Computed values

O interstitial in low-density amorphous InGaZnO₄ (4.75 g/cm³) by r2SCAN (remark: a learned potential made the glass; not checked against measurements, and a related check on crystals missed) => standard deviation over sites of the transition level (0/-2) 0.18 eV
interstitial H in amorphous In-Ti oxide (In:Ti = 5:1) by HSE06 (remark: a learned potential made the glass; not checked against measurements; the RPA puts such levels lower in energy; single trapped electrons weren't searched, and may be lower in hybrids) => standard deviation over sites of the transition level (+1/-1, counting only the hydride at -1) 0.16 eV